Calculated properties

[a learned potential, on slabs that it relaxed and DFT didn't] FeGa3O6 (Ia-3): area-weighted surface energy of the Wulff shape (MLIP-relaxed slabs, no DFT relaxation) = 1.07 J/m2, Wulff area fraction of the main facet family from slabs relaxed with a machine-learning potential but not with DFT = 99 %, equilibrium crystal shape (ECS) flatness (slabs relaxed by ML potential, not DFT) = 1, equilibrium morphology elongation (slabs optimised with an ML potential, not with DFT) = 1, sphericity Ψ of the Wulff construction from slabs optimized with a machine-learned interatomic potential and not with DFT = 0.85
[r2SCAN] C2Hf3Sn(0001) slab (P63/mmc) (remark: on the Hf side of (0001), with the saddle 0.64 eV below the gas): kinetic barrier to dissociative adsorption of H2O gas with the r2SCAN meta-GGA = 0.00 eV
[r2SCAN] GaNi2Si3 (R3m): formation energy from the elements = -0.38 eV per atom
[HSE06] BeSe7TeZn7 (P1): calculated Eg (with SOC) = 2.37 eV
[r2SCAN] AuBa2I3(100) slab (P21/m): E_vac − E_VBM = 5.19 eV
[HSE06] AlPSe4SiZn2 (I-4): calculated direct band gap = 2.52 eV, calculated Eg (with SOC) = 2.44 eV
[r2SCAN] Zr3As2 (Pnma), (201) surface: γ_surf = 1.62 J/m2
[HISS] Ba2CaF2O2 (I4/mmm): HISS-predicted energy gap = 4.72 eV, calculated difference between the lowest direct and fundamental band gaps (E_dir − Eg) in HISS = 0.02 eV
[HSE06 with spin-orbit coupling where it matters, over all directions] STeTh (Pnma), carriers: electrons: effective mass of electrons = 0.64 m0
[r2SCAN] B2 HfOs(210) slab: electron work function = 3.99 eV
[r2SCAN] Si2Th3 (P4/mbm): compression modulus = 92 GPa
[r2SCAN] Ga2Ni3Si4(100) slab (Immm), no spin: γ_surf = 1.43 J/m2